crystal, symmetry, system, theory, result
tetragonal KCsH2I4, "I422, #97", 1 GPa, DFT (PBEsol), V/N 34.5 Å^3/atom
IrSnS, P21/c, -, DFT (PBEsol), Voigt–Reuss–Hill shear modulus 86.25 GPa; Young's modulus (Voigt–Reuss–Hill average) 216.8 GPa; Poisson's ratio (Hill) 0.257; polycrystalline longitudinal sound velocity 5.074 km s⁻¹; polycrystalline shear wave velocity 2.902 km s⁻¹
tetragonal Si2CGe, "P-4m2, #115", -, DFT (PBEsol), V/N 14.9 Å^3/atom
MgLuScIn, F-43m, -, hybrid DFT (HSE06), V/N 23.7 Å^3/atom
trigonal SiC, "P3m1, #156", biaxially strained by +3% in the (11-20) plane, hybrid DFT (HSE06), frequency of the lowest Γ-point optical mode (negative values denote imaginary frequencies) 167.2 cm^-1
RbSnAs, P3m1, -, LC-ωPBE, calculated lowest direct band-gap energy E_dir 4.650 eV
monoclinic SnAg2Au2Ba2Ge3, "C2, #5", -, PET-OMat-S (machine-learned potential), Voigt–Reuss–Hill shear modulus 25.02 GPa; Young's modulus (Voigt–Reuss–Hill average) 65.40 GPa; highest zone-center phonon frequency of the computed cell 178.3 cm^-1; Poisson's ratio (Hill) 0.307; polycrystalline longitudinal sound velocity 3.299 km s⁻¹; polycrystalline shear wave velocity 1.741 km s⁻¹
La2RhGa, P4/mmm, -, DFT (r2SCAN), "near-Fermi-level density of states (DOS, window half-width ≈ 0.2 eV) 0.760 states/eV per atom; mean Fermi speed 4.228 10⁵ m/s; intraband plasma frequency ωp (isotropic average) 4.476 eV; ab-plane unscreened plasma frequency 4.202 eV; intraband plasma energy for polarisation parallel to the c axis 4.981 eV; ρ × λ (directional average) 12.49 10⁻¹⁶ Ω m²"